crystal & system & theory & remark & log10 rate constant (cm3 molecule-1 s-1, 100 °C, high-P limit) & log10 rate constant (cm3 molecule-1 s-1, 200 °C, high-P limit) & log10 rate constant (cm3 molecule-1 s-1, 300 °C, high-P limit) & log10 rate constant (cm3 molecule-1 s-1, 400 °C, high-P limit) \\
\hline
the gas-phase protolysis Pt(CH2CHCH2)2 + N2H4 → Pt(CH2CHCH2)(NH2NH) + CH3CHCH2 & - & transition-state theory with Eckart tunneling on r2SCAN-D4//ωB97X-D3(BJ) & the same calculation in ωB97M-V missed its lab check on rates & -19.0 & -18.0 & -17.3 & -16.8 \\
the gas-phase reaction HfCl4 + cyclo[NHSiH2NHSiH2] → Hf(NHSiH2NHSiH2Cl)Cl3 & second reactant: a molecular model of a silazane ring of two Si; surface modeled: silicon nitride & transition-state theory with Eckart tunneling on CCSD(T)//ωB97X-D3(BJ) & not checked against measurements; a structure keeps a stray imaginary mode; overstated, as the saddle lies below the reactants; its basis overbinds saddles with such heavy atoms, so the barrier is probably too low & -12.4 & -13.0 & -13.3 & -13.5 \\
formation of Zn(CH$_{2}$)(CH$_{3}$) and H$_{2}$O from Zn(CH$_{3}$)$_{2}$ and OH via gas-phase abstraction & - & transition-state theory with Eckart tunneling on CCSD(T)//ωB97X-D3(BJ) & this method's rates of abstraction were about tenfold off measurements; overstated, as the saddle lies below the reactants; its basis overbinds saddles with such heavy atoms, so the barrier is probably too low & -9.5 & -9.8 & -10.1 & -10.2 \\
gas-phase reaction HfCpCl3 + C6H5OH → Hf(OC6H5)CpCl2 + HCl & second reactant: a molecular model of a phenolic hydroxyl; surface modeled: an oxidised carbon mask, or a resist & transition-state theory with Eckart tunneling on ωB97M-V//ωB97X-D3(BJ) & not checked against measurements & -19.3 & -18.8 & -18.4 & -18.1 \\
ligand-exchange pathway from SiCl(CH$_{3}$)$_{3}$ + Si$_{2}$H$_{6}$ to SiH(CH$_{3}$)$_{3}$ + SiH$_{3}$SiH$_{2}$Cl in the gas phase & - & transition-state theory with Eckart tunneling on PBE0-D3(BJ)//ωB97X-D3(BJ) & not checked against measurements & -38.9 & -33.7 & -30.2 & -27.8 \\
the gas-phase oxidative addition RhH(CO)3 + H2O → RhH2(OH)(CO)3 & - & transition-state theory with Eckart tunneling on PBE0-D3(BJ)//ωB97X-D3(BJ) & the same calculation in ωB97M-V missed its lab check on rates; may be far slower at low pressure & -35.7 & -31.0 & -27.8 & -25.6 \\
vapor-phase oxidative addition (OA) step Ni(CO)$_{3}$ + CH$_{3}$OH → NiH(CH$_{3}$O)(CO)$_{3}$ & - & transition-state theory with Eckart tunneling on PBE0-D3(BJ)//ωB97X-D3(BJ) & the same calculation in ωB97M-V missed its lab check on rates; a far lower saddle may exist; may be far slower at low pressure & -38.6 & -33.3 & -29.8 & -27.3 \\
gas-phase reaction MoO2Cl2 + C6H5OH → MoO2(OC6H5)Cl + HCl & second reactant: a molecular model of a phenolic hydroxyl; surface modeled: an oxidised carbon mask, or a resist & transition-state theory with Eckart tunneling on PW6B95-D3(BJ)//ωB97X-D3(BJ) & not checked against measurements & -21.6 & -20.3 & -19.5 & -18.8 \\